First-principles data

r2SCAN+rVV10 run on ThTe2 (space group Pnma) finished: mass per unit volume = 8.52 g/cc, formation energy ΔE_cp relative to the most competing phases = -43 meV per atom, cohesive energy per atom = 5.17 eV per atom
r2SCAN run on Cu₂GaGe (space group P2₁/m), NM calculation finished: mass per unit volume = 7.21 g/cc, cohesive energy per atom = 3.67 eV per atom, DOS(E_F) = 0.211 per eV per atom
r2SCAN run on Cr₃SiTe₃ (space group R3̄m) finished: mass per unit volume = 6.16 g/cc, formation energy ΔE_cp relative to the most competing phases = 542 meV per atom, cohesive energy per atom = 3.00 eV per atom, DOS(E_F) = 0.49 per eV per atom
r2SCAN run on Li4MgZnO4 (space group I-42m) finished: mass per unit volume = 3.19 g/cc, cohesive energy per atom = 4.09 eV per atom
r2SCAN run on WReCo₄B₂ (space group Amm2) finished: mass per unit volume = 13.01 g/cc, formation energy ΔE_cp relative to the most competing phases = 94 meV per atom, cohesive energy per atom = 5.99 eV per atom, DOS(E_F) = 0.62 per eV per atom
r2SCAN run on Tl₂Ba₂GeSe₅ (space group P1̄) finished: mass per unit volume = 5.96 g/cc, formation energy ΔE_cp relative to the most competing phases = 8 meV per atom, cohesive energy per atom = 3.72 eV per atom
r2SCAN run on Sc2B (space group Cmcm) finished: mass per unit volume = 3.18 g/cc, formation energy ΔE_cp relative to the most competing phases = 120 meV per atom, cohesive energy per atom = 5.08 eV per atom, DOS(E_F) = 0.56 per eV per atom
r2SCAN run on HfSnO₃ (space group R3̄) finished: mass per unit volume = 6.36 g/cc, cohesive energy per atom = 6.35 eV per atom
r2SCAN+rVV10 run on Sn₂SiTe₆ (space group Cm) finished: mass per unit volume = 5.94 g/cc, DOS(E_F) = 0.32 per eV per atom
r2SCAN+rVV10 run on Rh₂Si₂Se (space group P2₁) finished: mass per unit volume = 7.20 g/cc, formation energy ΔE_cp relative to the most competing phases = 69 meV per atom, DOS(E_F) = 0.16 per eV per atom
r2SCANh run on CeSc(BH₄)₆ (space group Fm3̄) finished: mass per unit volume = 1.38 g/cc, formation energy ΔE_cp relative to the most competing phases = -31 meV per atom
r2SCAN+U run on PtAu₂CrO₆ (space group Cccm) finished: mass per unit volume = 10.50 g/cc, formation energy ΔE_cp relative to the most competing phases = 40 meV per atom, DOS(E_F) = 0.19 per eV per atom
r2SCAN+rVV10 run on WMo₂O₇ (space group Pc) finished: mass per unit volume = 7.05 g/cc, formation energy ΔE_cp relative to the most competing phases = 23 meV per atom, cohesive energy per atom = 6.24 eV per atom, DOS(E_F) = 0.15 per eV per atom
r2SCAN run on TiMoAl₂ (space group P2₁/m) finished: mass per unit volume = 5.32 g/cc, cohesive energy per atom = 4.76 eV per atom, DOS(E_F) = 0.393 per eV per atom
r2SCAN run on Ca3LaGaSb4 (space group Immm) finished: mass per unit volume = 4.70 g/cc, formation energy ΔE_cp relative to the most competing phases = 80 meV per atom, cohesive energy per atom = 3.61 eV per atom, DOS(E_F) = 0.11 per eV per atom
r2SCAN run on MgZn₃Al₄O₁₀ (space group Pmc2₁), NM calculation finished: mass per unit volume = 4.60 g/cc, cohesive energy per atom = 5.41 eV per atom
r2SCAN run on RuB₃ (space group P2₁/m) finished: mass per unit volume = 6.61 g/cc, formation energy ΔE_cp relative to the most competing phases = 95 meV per atom, cohesive energy per atom = 6.36 eV per atom, DOS(E_F) = 0.27 per eV per atom
r2SCAN+rVV10 run on Co₃In₃P₄ (space group P1), NM calculation finished: mass per unit volume = 6.24 g/cc, cohesive energy per atom = 4.04 eV per atom, DOS(E_F) = 0.368 per eV per atom
PBEsol run on FeBeB₂ (space group Amm2) finished: mass per unit volume = 4.99 g/cc, formation energy ΔE_cp relative to the most competing phases = 102 meV per atom, DOS(E_F) = 0.26 per eV per atom
r2SCAN run on Cd₂Zn₃Se₅ (space group I4̄m2) finished: mass per unit volume = 5.41 g/cc, formation energy ΔE_cp relative to the most competing phases = 14 meV per atom, cohesive energy per atom = 2.72 eV per atom
r2SCAN run on Os₂Si (space group Cmcm) finished: mass per unit volume = 17.13 g/cc, cohesive energy per atom = 7.09 eV per atom, DOS(E_F) = 0.482 per eV per atom
r2SCAN run on Ti₃Co₅B₂ (space group P4/mbm) finished: mass per unit volume = 7.06 g/cc, DOS(E_F) = 0.376 per eV per atom
r2SCAN run on W₂MoO₇ (space group P1) finished: mass per unit volume = 8.30 g/cc, formation energy ΔE_cp relative to the most competing phases = 64 meV per atom, cohesive energy per atom = 6.29 eV per atom, DOS(E_F) = 0.24 per eV per atom
r2SCAN+rVV10 run on YAl₃Te₆ (space group P2₁/c), NM calculation finished: mass per unit volume = 4.45 g/cc, cohesive energy per atom = 3.87 eV per atom
r2SCAN+rVV10 run on Co2Zn3Sb4 (space group P63/mmc) finished: mass per unit volume = 7.59 g/cc, formation energy ΔE_cp relative to the most competing phases = 170 meV per atom, cohesive energy per atom = 2.86 eV per atom, DOS(E_F) = 0.45 per eV per atom
r2SCAN run on Sc₂Fe₂Ge₂C (space group C2/m) finished: mass per unit volume = 5.77 g/cc, cohesive energy per atom = 5.21 eV per atom, DOS(E_F) = 0.352 per eV per atom
r2SCAN run on SrCu₄As₂ (space group R3̄m) finished: mass per unit volume = 6.94 g/cc, formation energy ΔE_cp relative to the most competing phases = 26 meV per atom, cohesive energy per atom = 3.71 eV per atom, DOS(E_F) = 0.21 per eV per atom
r2SCAN+U run on Sr3ZnCoO6 (space group R-3c) finished: mass per unit volume = 5.66 g/cc, formation energy ΔE_cp relative to the most competing phases = -20 meV per atom
r2SCAN+rVV10 run on Bi₂TeSe₅ (space group I4/mmm) finished: mass per unit volume = 6.51 g/cc, formation energy ΔE_cp relative to the most competing phases = 304 meV per atom, cohesive energy per atom = 2.61 eV per atom, DOS(E_F) = 0.50 per eV per atom
r2SCAN+rVV10 run on BiCrBPTe₆ (space group P1̄) finished: mass per unit volume = 6.08 g/cc, formation energy ΔE_cp relative to the most competing phases = 100 meV per atom, cohesive energy per atom = 3.30 eV per atom
r2SCAN run on LiSbN2 (space group R-3m) finished: mass per unit volume = 5.89 g/cc, formation energy ΔE_cp relative to the most competing phases = 202 meV per atom, cohesive energy per atom = 3.48 eV per atom
r2SCAN run on Ga3AlO3 (space group C2/m) finished: mass per unit volume = 5.42 g/cc, formation energy ΔE_cp relative to the most competing phases = 61 meV per atom, cohesive energy per atom = 4.83 eV per atom, DOS(E_F) = 0.10 per eV per atom